{"formula": "interstitial H near the interface of amorphous HfO2 on monolayer WS2", "case": "6.0 Å into the amorphous HfO2 from interface 1, bonded to 1 O at charge +1, bonded to 2 Hf at charge -1", "xc": "HISS", "remark": "one site in one model; a metastable level in HSE06; the same calculation in HSE06 missed its lab check", "0/-1 transition energy above the valence-band top of single-layer WS2 [eV]": 1.03}
{"formula": "In-Ga-O in the amorphous phase (In:Ga at. ratio 1:5)", "case": "In atom (bonded to 6 O; to 5 O without the defect; 2.49 Å from the defect) at an O vacancy (charge +2; the missing O was bonded to 1 In and 2 Ga; nearest metals Ga at 2.1 Å, Ga at 2.4 Å, In at 2.5 Å, Ga at 3.6 Å and Ga at 3.6 Å)", "xc": "DFT (r2SCAN)", "remark": "not checked against measurements; a learned potential made the glass; includes a lasting rearrangement of the glass; without the cell's charged background, about 0.2 eV higher per unit of positive charge; with the core hole its sign may differ", "In 1s XPS binding energy shift (initial-state approximation) referenced to the mean of all In sites in the defect-free film [eV]": 0.23, "initial-state In 1s core-level shift (CLS) from the same atom's binding energy in the pristine structure [eV]": 0.35}
{"formula": "gas-phase dissociative electron attachment e⁻ + InCl2(iPr-amd) → InCl(iPr-amd)⁻ + Cl", "case": "iPr-amd: N,N'-diisopropylacetamidinato", "xc": "PBE0-D3(BJ)//ωB97X-D3(BJ)", "remark": "not checked against measurements", "thermodynamic threshold (T = 0 K) [eV]": 1.92}
{"formula": "o-hafnium oxide", "sg": "Pca21, no. 29", "case": "complex formed by a Ta substitutional on Hf and a Zr substitutional on Hf, charge 0, spin 1/2, about C1 symmetry, nucleus: Zr with 7 O at 2.04 to 2.28 Å, part of the defect, 3.77 Å from the atom with the most spin", "xc": "DD-PBE0 on HSE06 geometries", "remark": "not checked against measurements; the electron may be partly the host's own", "⁹¹Zr quadrupole coupling constant CQ [MHz]": 18.5}
{"formula": "zirconium carbide (ZrC)", "sg": "Fm-3m, no. 225", "case": "Au substitutional on Zr", "xc": "PBEsol on r²SCAN geometries", "remark": "not checked against measurements", "Au impurity formation energy, referenced to bulk Au and bulk Zr [eV]": 6.88}
{"formula": "SiH3(NEt2) adsorbed on bare monoclinic ZrO2(-111)", "case": "0.75 intact molecules per nm²", "xc": "RPBE-D3//r²SCAN+rVV10", "remark": "not checked against measurements", "electronic adsorption energy ΔE_ads, exothermic negative [eV]": -1.31}
{"formula": "freestanding HfO2 membrane with (100) faces and 6 cation layers, derived from the polar oIII polymorph (Pca2_1)", "case": "c-axis polarization, clean 1×2 cell, 2 substitutional Lu on Hf and 1 O vacancy per 51 Å² cell, dopants at mid-thickness", "xc": "r²SCAN on r²SCAN+rVV10 geometries", "remark": "not checked against measurements; the doped film is only metastable; includes a rearrangement of a face", "solution energy of Lu taking up bixbyite Lu2O3 and giving off monoclinic HfO2 [eV per Lu]": 0.634, "unsigned change in vacuum-level step relative to the undoped film [eV]": 0.37}
{"formula": "pristine GaAs (110) facet", "case": "Mo atom (bonded to 6 F, and to As of the surface) of intact adsorbed MoF6, coverage = 0.74/nm2", "xc": "r²SCAN ΔSCF on r²SCAN+rVV10 geometries", "remark": "not checked against measurements; less sure, as electrons probably drifted into a level that the hole pulls down; functionals disagree widely; less sure for a transition metal in a compound", "molybdenum 3d5/2 core-electron binding energy shift (ΔCEBE) from Mo bonded to 6 F in gaseous MoF6 [eV]": -6.04, "final-state contribution to the Mo 3d5/2 core-level shift relative to Mo bonded to 6 F in gas-phase MoF6 [eV]": -4.44}